compound; space group; system; method; remark; result
bixbyite In2O3; Ia-3; 300 K, relaxation-time approximation; PBEsol (partly with r2SCAN force constants) + Boltzmann transport (3- and 4-phonon and isotope scattering); -; "phonon frequency at 10% cumulative lattice thermal conductivity 0.45 THz; phonon frequency at 50% cumulative lattice thermal conductivity 1.5 THz; phonon frequency at 90% cumulative lattice thermal conductivity 3.9 THz"
RhCl(PF3)⁻ formation through loss of neutral PF3 in DEA to gaseous RhCl(PF3)2; -; -; r2SCAN-D4//ωB97X-D3(BJ); not checked against measurements; thermodynamic threshold energy at 0 K -0.72 eV
InGaZnO4; P2/m; vacancy of In, Ga and Zn ordered in rows, charge 0, spin 1/2, on the In site with 6 O at a mean 2.19 Å, about C1 symmetry, nucleus: Zn with 5 O at 1.92 to 2.22 Å, 2.99 Å from the atom with the most spin; HSE06 hybrid DFT; "the state is in doubt; the isotropic part lacks core polarization"; "isotropic hyperfine coupling constant of ⁶⁷Zn -4.83 MHz; Zn-67 anisotropic HFCC A_dip (A∥ = A_iso + 2A_dip) 0.48 MHz"
one Na adatom on free-standing monolayer 1H-MoS2 with one Mo replaced by Nb; -; -; HSE06+rVV10 on r2SCAN+rVV10 geometries; not checked against measurements; energy barrier for passing through the monolayer from the landing site 9.21 eV
SiH2Cl2 on a distorted clean cubic TaN(100) surface; -; molecularly adsorbed at 0.65 per nm²; r2SCAN+rVV10; "the thin slab distorts; the surface is metastable, as it has a lower form; at best metastable, as a reacted form is lower in r2SCAN+rVV10"; "Q_Bader(adsorbate), net 0.04 e; change in surface work function due to the adsorbate 0.22 eV"
cyclo[C(CHC)CCCHCH]_ad → CCHCHC(C)CHC_ad on the (0001) surface of Ru; -; -; optB88-vdW//rev-vdW-DF2; the same calculation in rev-vdW-DF2 missed its lab check; activation barrier relative to the adsorbed reactant 0.35 eV
aluminum-doped wurtzite Ga0.75Sc0.25N (50% of cation sites); -; σ = 0, Al24Sc12Ga12N48 SQS (one configuration), lowest path found for P reversal of 48 f.u., no constraint on the path; r2SCAN+rVV10; -; "transition-state cell volume normalised by the number of cation sites 23.24 Å³; c/a (TS) 1.553; calculated band gap (at the transition state) 3.26 eV"
amorphous indium gallium zinc oxide with an atomic ratio of In:Ga:Zn = 1:4:1; -; "In atom (neighbours O at 2.03, 2.09, 2.13, 2.19 and 2.30 Å; nearest metal Ga at 2.83 Å; 2.17 Å from the defect) at an O vacancy (charge +2; the missing O was bonded to 1 In and 2 Ga; nearest metals In at 2.2 Å, Ga at 2.7 Å, Ga at 2.8 Å, In at 3.3 Å and Ga at 3.5 Å)"; LAK ΔSCF on r2SCAN geometries; "not checked against measurements; a learned potential made the glass; without the cell's charged background, about 0.2 eV higher per unit of positive charge"; In 3d BE shift vs. mean In BE of the defect-free film 0.40 eV
gaseous AsOF3; -; name: trifluorooxoarsenic; CCSD(T)//ωB97X-D3(BJ); not checked against measurements; "vertical ionization potential 13.02 eV; AIE 12.21 eV; EA (vertical) 0.32 eV; adiabatic electron affinity (EA_a) 1.84 eV; anion vertical detachment energy 4.07 eV"
C on Si's site near the interface of SiO2 on 4H-SiC(1-100); -; 1.1 Å into the 4H-SiC from interface 1, at a site bonded to 3 C + 1 O, Fermi level at the VBM of 4H-SiC, against graphite and Si; r2SCAN meta-GGA; "one site in one model; includes a wider rearrangement of the stack; its rebonding leaves an atom further out short of a bond; not checked against measurements"; ΔEf, charge state +2 5.61 eV
a free-standing (111) film of 5 cation layers cut from polar orthorhombic (Pca21) ZrO2; -; polar axis c, 1×2 cell, with 3 × (F⁻ added on the positive face and O replaced by F on the negative face) per 92 Å² cell; r2SCAN+rVV10; not checked against measurements; "relative polar displacement (film center/bulk, along P_bulk) 127 %; absolute in-plane polar displacement of the cations with respect to the anions at mid-film 0.280 Å; polar cation shift u⊥ w.r.t. anions (film center, toward the + face) 0.242 Å"
aqueous-phase Si–N bond breaking by HF in silicon nitride modeled by the Si(NH2)2F-NHSiH3 cluster; -; microsolvated by 3 extra waters, 1 mol/L etchant, associative route; PBE0-D3(BJ)/SMD//B3LYP-D4; "this method missed its lab check; probably overstates the barrier, as another protonated group would leave first; another path, with a much lower barrier, may be taken instead; ωB97M-V's Si-N barriers are far below those from measured etch rates"; "Gibbs energy of activation at 25 °C taken as the largest increase from the reactants or any preceding minimum 59.9 kJ/mol; log10 of the Eyring rate constant per bond (s⁻¹) at 25 °C and 1 M etchant 2.3"
tin-doped HfO2 in the polar Pca2_1 phase, Sn on 6.25% of cation sites; -; 0 GPa, Hf30Sn2O64 quasirandom supercell, single configuration; HSE06 hybrid DFT; not checked against measurements; calculated band gap (counting any defect levels) 5.62 eV
C in place of one Ir atom 0.7 Å below the stepped Ir(211) surface; -; C relaxes off the site; rev-vdW-DF2; "this method missed its lab check on pure metals; metastable, as a structure with a displaced host atom lies over 1 eV lower"; "E_sub (C from CH4(g) − 2 H2(g), Ir to Ir(s)) 3.36 eV; E_seg (vs. equivalent site 4.6 Å deep, negative when this site is preferred) -0.94 eV"
MoO2(NH2)*-to-MoO(NH)(OH)* conversion on Mo/N-terminated beta-Mo2N(001); -; -; r2SCAN+rVV10//rev-vdW-DF2; this method puts whole depositions too far uphill; reaction energy for separately adsorbed reactants and products 0.71 eV
CuAl; #12; Cu–vacancy pair on the Al sublattice, β = 125°; GGA-PBEsol; "the same calculation in r2SCAN missed its lab check on diffusion in compounds; its lowest form is Cu vacancy plus 2 × Cu on Al's site; a lower path may exist; the path runs obliquely to this direction"; "Em along c 1.65 eV; activation energy for diffusion along c (formation + migration), stoichiometric crystal at 300 °C 2.91 eV; diffusion barrier along [001] with the lowest metastable state along the pathway as the energy zero 1.39 eV"
parallel bilayer of InSe with its upper layer shifted 1/6 of the cell's long diagonal from AbbA AbbA stacking; -; under a vertical pressure of 1 GPa, sites lettered from the bottom, anions in capitals, AbbA BccB is at 1/3; r2SCAN+rVV10; not checked against measurements; "energy (enthalpy) relative to AbbA BccB stacking 90.79 meV per unit cell; interlayer gap Δz between the interfacial atomic planes 3.336 Å; potential step (top vacuum minus bottom vacuum) 0.9 mV"
a rearranged form of amorphous HfO2 with F, after adsorbing 5.0 HF per nm²; -; 1.20 nm² cell; r2SCAN+rVV10; "a rebuilt layer, which a real surface needn't reach; one patch of a glass that a learned potential made"; "E_VBM − E_vac for the upper half of the slab -8.29 eV; lowest unoccupied state in the upper half of the slab, referenced to the vacuum level -3.11 eV"
asymmetric 43.2° grain boundary (5 -8 4)/(-10 -2 1) (Σ35) in CsCl-type RhAl; -; -; r2SCAN meta-GGA; not checked against measurements; grain boundary energy (γgb) 1.73 J m-2
gaseous InMe(OtBu); -; name: (tert-butoxo)(methyl)indium; PBE0-D3(BJ)//ωB97X-D3(BJ); not checked against measurements; "vertical ionization potential 7.21 eV; AIE 6.30 eV; EA (vertical) 1.25 eV; adiabatic electron affinity (EA_a) 1.66 eV; anion vertical detachment energy 1.84 eV"
bulk Co; P63/mmc; etch reaction Co(s) + 3 CO(g) → Co(CO)3(g); rev-vdW-DF2//r2SCAN+rVV10; only r2SCAN+rVV10 has a lab check's verdict; energy change of the overall reaction per etched atom -0.65 eV
O at the Mo(110)/TaN(0001) coincidence interface with Ta-terminated WC-type TaN; -; solute coverage 1 atom per 1.05 nm², 15:14 coincidence cell, 0.4° rotation, TaN strained 1.4% and -0.7%; RPBE; "the same calculation in r2SCAN missed its lab check; an idealized interface, with no sites tried inside the TaN"; Rice-Wang change in work of separation per solute atom, solute on the Mo fracture surface (negative if embrittling) -1.85 eV
Al(C2H5)2(2,4-pentanedionate) on NiAl(110) with Al/Ni termination; -; acac: acetylacetonate; r2SCAN+rVV10//rev-vdW-DF2; the same calculation in rev-vdW-DF2 missed its lab check; "adsorption energy, with more negative values meaning stronger binding -1.34 eV; formation energy taking Al(s), CH4(g), H2O(g) and H2(g) as the reference states 5.80 eV"
TiO2 (anatase, 8 f.u.) with Ti partially replaced by 1 La and 1 Ta; -; lowest-energy configuration found, zero stress, space group P1, axes of the ideal anatase cell with a ≤ b; r2SCAN+rVV10; not checked against measurements; "length of lattice vector a 3.771 Å; unit-cell edge length b 3.804 Å; cell length c 10.476 Å; volume per formula unit 37.56 Å³; largest absolute difference between a cell angle and 90° 1.3 degrees"